- Ca2LaMg2Ge2O8(AsO4) (#142): r2SCAN density 4.63 g/cm³, energy above competing phases 1 meV/atom, cohesive energy 5.47 eV/atom
- Hf10Ge9TeO40 (C2): r2SCAN density 8.44 g/cm³, energy above competing phases 40 meV/atom, cohesive energy 6.32 eV/atom
- La3N4H3 (#107): r2SCAN density 5.36 g/cm³, cohesive energy 4.81 eV/atom
- K2ZnZrSeS3 (#8): r2SCAN density 3.51 g/cm³, energy above competing phases 30 meV/atom, cohesive energy 4.01 eV/atom
- CuMg8Mn7O24 (#2): r²SCAN+U density 4.40 g/cm³, energy above competing phases 27 meV/atom
- Ta3Ga2C2 (P63/mmc): r2SCAN density 11.81 g/cm³, energy above competing phases 10 meV/atom, cohesive energy 6.94 eV/atom, states at Fermi level 0.28 per eV per atom
- Rb15Ag8Tb8CuCl48 (#42): r²SCAN+rVV10 density 3.65 g/cm³, energy above competing phases 45 meV/atom
- Ag(S8)2(AsF6) (C2/c): r²SCAN+rVV10 density 2.69 g/cm³, energy above competing phases -19 meV/atom, cohesive energy 3.25 eV/atom
- NaBi7Sc8(BO3)16 (#148): r²SCANh density 5.16 g/cm³, energy above competing phases 31 meV/atom
- Pt5In3 (Pbam): r2SCAN density 16.21 g/cm³, cohesive energy 4.95 eV/atom, states at Fermi level 0.342 per eV per atom
- LiAlTa2WO10 (#113): r2SCAN density 7.52 g/cm³, energy above competing phases 20 meV/atom, cohesive energy 6.70 eV/atom
- Sc5AgPb3 (P63/mcm): r2SCAN density 7.63 g/cm³, energy above competing phases 11 meV/atom, cohesive energy 4.02 eV/atom, states at Fermi level 0.54 per eV per atom
- Nb3MoTe6OF23 (P1): r²SCAN+rVV10 density 4.39 g/cm³, energy above competing phases 15 meV/atom, cohesive energy 4.47 eV/atom
- BaTeO4 (#60): r2SCAN density 5.29 g/cm³, energy above competing phases -44 meV/atom, cohesive energy 4.56 eV/atom
- Fe14Pd44BeB (#6): r2SCAN density 10.61 g/cm³, energy above competing phases 46 meV/atom, cohesive energy 4.40 eV/atom, states at Fermi level 0.42 per eV per atom
- Ca2PtO4 (#55): r2SCAN density 6.42 g/cm³, cohesive energy 5.24 eV/atom